Q: What does PBE+D3(BJ) give for Nb2S2SeTe (space group No. 156) (P3m1 order with 27% unlike pairs)?
A: The energy difference ΔE with respect to the P3m1 arrangement having 23% dissimilar-atom pairs is -3.918 meV/atom.